Calculated properties

formula & space group & case & method & result \\
\hline
hexagonal GSST (Ge$_{2}$Sb$_{2}$TeSe$_{4}$) & - & - & r²SCAN+D4 & calculated Kane energy E$_{P}$ of the lowest direct interband transition 1.58 eV; calculated absorption onset relative to the band gap 0.18 eV \\
Hg$_{4}$Ag$_{5}$P$_{8}$Cl$_{5}$ & #12 & - & r²SCAN+rVV10 & calculated Kane energy E$_{P}$ of the lowest direct interband transition 0.00 eV \\
AgYS$_{2}$ & #62 & - & r2SCAN & calculated Kane energy E$_{P}$ of the lowest direct interband transition 1.05 eV \\
cubic ThO$_{2}$ & - & - & r2SCAN & calculated Kane energy E$_{P}$ of the lowest direct interband transition 0.01 eV \\
RbICl & #139 & gap: HSE06, wavelength: 589, thickness: 500 & r²SCAN+rVV10 & calculated Kane energy E$_{P}$ of the lowest direct interband transition 0.01 eV \\
Cs2PdBr4Cl2 & I4/mmm & - & r²SCAN+rVV10 & calculated Kane energy E$_{P}$ of the lowest direct interband transition 0.00 eV \\
Ti$_{2}$HfSe$_{2}$S$_{4}$ & #8 & - & r²SCAN+D4 & calculated Kane energy E$_{P}$ of the lowest direct interband transition 0.10 eV \\
monoclinic Cu$_{2}$GeS$_{3}$ & - & - & r2SCAN & calculated Kane energy E$_{P}$ of the lowest direct interband transition 1.24 eV \\
Ba$_{2}$SrNbO$_{6}$H & #1 & gap: HSE06, wavelength: 1064, thickness: 500 & r2SCAN & calculated Kane energy E$_{P}$ of the lowest direct interband transition 0.00 eV \\
NaSiC$_{2}$ & #164 & gap: HSE06, wavelength: 589, thickness: 500 & r2SCAN & calculated Kane energy E$_{P}$ of the lowest direct interband transition 5.58 eV \\
AlPSe$_{4}$ & #23 & - & r²SCAN+rVV10 & calculated Kane energy E$_{P}$ of the lowest direct interband transition 0.01 eV \\
tetragonal BaO$_{2}$ & - & - & r²SCAN+rVV10 & calculated Kane energy E$_{P}$ of the lowest direct interband transition 0.00 eV \\
K2SrZn2O4 & C2/m & - & r2SCAN & calculated Kane energy E$_{P}$ of the lowest direct interband transition 0.85 eV \\
anatase TiO2 & I41/amd & - & r2SCAN & calculated Kane energy E$_{P}$ of the lowest direct interband transition 2.05 eV \\
BaTi2SnO6 & R3m & - & r2SCAN & calculated Kane energy E$_{P}$ of the lowest direct interband transition 0.10 eV \\
spinel Ge$_{3}$N$_{4}$ & - & - & r2SCAN & calculated Kane energy E$_{P}$ of the lowest direct interband transition 0.00 eV \\